DFT results

a dielectric-dependent hybrid+SOC gives the β-(Al$_{0.125}$Ga$_{0.875}$)$_2$O$_3$/β-AlIn$_{0.5}$Ga$_{0.5}$O$_3$ interface, strained to β-Ga$_2$O$_3$ ($\bar{2}$01) an electron barrier from the first layer into the second of 0.132 eV, a theoretical first layer's gap of 5.25 eV and a theoretical second layer's gap of 5.13 eV.
HSE06+SOC predicts that the In$_{0.4375}$Ga$_{0.5625}$As$_{0.1875}$P$_{0.8125}$/InAlP (25% In) interface, strained to GaAs (001) has an electron barrier from the first layer into the second of -0.147 eV, a hole barrier from the first layer into the second of 0.456 eV, a theoretical first layer's gap of 1.74 eV and a theoretical second layer's gap of 2.05 eV.
HSE06+SOC gives the ZnSTe (75% Te)/MgS interface, strained to ZnSe$_{0.94}$Te$_{0.06}$ (110) an electron barrier from the first layer into the second of -0.0161 eV, a hole barrier from the first layer into the second of 2.58 eV, a theoretical first layer's gap of 1.93 eV and a theoretical second layer's gap of 4.49 eV.
HSE06+SOC predicts that the SiGe (18.75% Ge)/SiGe (62.5% Ge) interface, strained to Si$_{0.75}$Ge$_{0.25}$ (001) has an electron barrier from the first layer into the second of 0.240 eV, a hole barrier from the first layer into the second of -0.433 eV, a theoretical first layer's gap of 1.01 eV and a theoretical second layer's gap of 0.814 eV.
HSE06+SOC predicts that the In$_{0.8125}$Ga$_{0.1875}$As$_{0.6875}$P$_{0.3125}$/In$_{0.875}$Ga$_{0.125}$As$_{0.1875}$P$_{0.8125}$ interface, strained to InP (001) has an electron barrier from the first layer into the second of 0.197 eV, a hole barrier from the first layer into the second of 0.260 eV, a theoretical first layer's gap of 0.728 eV and a theoretical second layer's gap of 1.19 eV.
HSE06+SOC gives the In$_{0.3125}$Ga$_{0.6875}$As$_{0.0625}$Sb$_{0.9375}$/Al$_{0.875}$Ga$_{0.125}$As$_{0.1875}$Sb$_{0.8125}$ interface, strained to GaSb (001) an electron barrier from the first layer into the second of 0.546 eV, a hole barrier from the first layer into the second of 0.554 eV, a theoretical first layer's gap of 0.311 eV and a theoretical second layer's gap of 1.41 eV.
HSE06+SOC gives In0.625Ga0.375As0.9375P0.0625/In0.75Al0.25As0.25P0.75 on InP(001) an electron barrier from the first layer into the second of 0.550 eV, a hole barrier from the first layer into the second of 0.408 eV, a theoretical first layer's gap of 0.595 eV and a theoretical second layer's gap of 1.55 eV.
HSE06+SOC gives the Si$_{0.0625}$Ge$_{0.90625}$Sn$_{0.03125}$/Si interface, strained to Si (110) (remark: a layer has next to no gap) an electron barrier from the first layer into the second of -0.0351 eV and a theoretical second layer's gap of 1.12 eV.
HSE06+SOC gives the ZnCdSe (25% Zn)/Zn$_{0.25}$Mg$_{0.75}$S$_{0.25}$Se$_{0.75}$ interface, strained to InP (001) an electron barrier from the first layer into the second of 0.962 eV, a hole barrier from the first layer into the second of 0.720 eV, a theoretical first layer's gap of 1.51 eV and a theoretical second layer's gap of 3.19 eV.
a dielectric-dependent hybrid+SOC gives CaSnO3/LaScO3 on LaScO3(001) (remark: this method failed a lab check: barrier for electrons) an electron barrier from the first layer into the second of 2.33 eV.
HSE06+SOC gives the InGaAs (50% In)/AlP interface, strained to Al$_{0.5}$Ga$_{0.5}$As (001) an electron barrier from the first layer into the second of 0.0401 eV, a hole barrier from the first layer into the second of 1.06 eV, a theoretical first layer's gap of 0.769 eV and a theoretical second layer's gap of 1.87 eV.
HSE06+SOC predicts that Si/Si0.46875Ge0.53125 on Si0.9375Ge0.0625(001) has an electron barrier from the first layer into the second of 0.228 eV, a hole barrier from the first layer into the second of -0.523 eV, a theoretical first layer's gap of 1.08 eV and a theoretical second layer's gap of 0.787 eV.